Calculated properties

Within r2SCAN+rVV10, Pt3B2 (R-3c, #167) (remark: doubtful: it includes the strain energy of another functional's geometry) is found to have an E_f of -0.24 eV per atom.

Al3InPSb3 (Pm) was studied in r²SCAN, where its E_f equals -0.30 eV per atom.

Within r²SCAN, Sn2CaTe3 (P-3m1, #164) is found to have an E_f of -0.78 eV per atom.

Within PBEsol, NiNb4As (P4/mcc, #124) is found to have an E_f of -0.33 eV per atom.

Within vdW-DF-C09, Pd2Ca3 (P4/mbm, #127) (remark: doubtful: it includes the strain energy of another functional's geometry) is found to have an E_f of -0.60 eV per atom.

Within PBEsol, Al5Cu2Ni2Ru (Amm2, #38) is found to have an E_f of -0.52 eV per atom.

NiLa3 (Pnma, #62) was studied in PET-OMat-S (machine-learned potential), where its E_f equals -0.19 eV per atom. When it is measured, the formation enthalpy is -52.1 kJ/mol, or -0.135 eV/atom.

CaRuAsF (P4/nmm) was studied in PBEsol, where its E_f equals -1.88 eV per atom.

Within SCAN, SnIrZr (Pnma, #62) (remark: doubtful: it includes the strain energy of another functional's geometry) is found to have an E_f of -0.73 eV per atom.

Within HSE06, CdHg2Se3 (Cc) is found to have an E_f of -0.46 eV per atom.

SnCd4S4Se (R3m, #160) was studied in r²SCAN, where its E_f equals -0.66 eV per atom.

Within PBEsol, AlGaBAs3 (Pm, #6) is found to have an E_f of -0.12 eV per atom.

W3TaS4Se4 (Cm, #8) was studied in r2SCAN+D3(BJ), where its E_f equals -0.87 eV per atom.

Within r²SCAN, CuAg2NTe4 (P-42_1m, #113) is found to have an E_f of 0.32 eV per atom.

Ba2S5O (C2, #5) was studied in HSE06, where its E_f equals -1.15 eV per atom.

Within PBEsol, ZnMoO4 (C2/m) is found to have an E_f of -1.82 eV per atom. When ZnMoO4 (P-1) is measured, the formation enthalpy is -1139.7 kJ/mol.

Within MACE-MPA-0 (machine-learned potential), La2LiO3H (Immm, #71) is found to have an E_f of -2.69 eV per atom.

Na3Ba3PBi2 (P-62m, #189) was studied in HSE06, where its E_f equals -0.88 eV per atom.

Within r²SCAN, In3Tl5Te4 (P3m1, #156) is found to have an E_f of -0.32 eV per atom.

RhIrLaSb2 (P4/nmm, #129) was studied in SevenNet-l3i5 (machine-learned potential), where its E_f equals -0.75 eV per atom.

Within PET-MAD-S 1.6 (machine-learned potential), Ga2Ag2Mg2Ba (R-3m, #166) is found to have an E_f of -0.33 eV per atom.

ordered Ba0.2Ca0.8Te (C2/m, #12) was studied in PBEsol, where its E_f equals -1.66 eV per atom.

Within MACE-MPA-0 (machine-learned potential), SnInCu2 (Pmc2_1, #26) is found to have an E_f of 0.03 eV per atom.

Within r2SCAN+D3(BJ), ordered Y2OI1.5Br0.5 (Cm, #8) is found to have an E_f of -2.44 eV per atom.

Al3GaIn3N7 (Cm, #8) was studied in PET-OMAD-S (machine-learned potential), where its E_f equals -0.68 eV per atom.

CoReSi (P-62m, #189) was studied in MACE-MPA-0 (machine-learned potential), where its E_f equals -0.31 eV per atom.

Within HSE06, Y3InS (Cmcm) (remark: doubtful: it includes the strain energy of another functional's geometry) is found to have an E_f of -1.23 eV per atom.

SrBa2Na3AsSb2 (Amm2, #38) was studied in HSE06, where its E_f equals -0.98 eV per atom.

Within PET-OMat-S (machine-learned potential), Ni3Pt2B2 (C2/m, #12) is found to have an E_f of -0.23 eV per atom.

Within rSCAN, In3Se4 (Fd-3m, #227) (remark: doubtful: it includes the strain energy of another functional's geometry) is found to have an E_f of -0.61 eV per atom.

RhCaGeSi2 (I4mm, #107) was studied in BLYP (remark: doubtful: it includes the strain energy of another functional's geometry), where its E_f equals -0.46 eV per atom.

ordered Hf0.75Ti0.25Bi (Pmmn, #59) was studied in OFR2 (remark: doubtful: it includes the strain energy of another functional's geometry), where its E_f equals -0.20 eV per atom.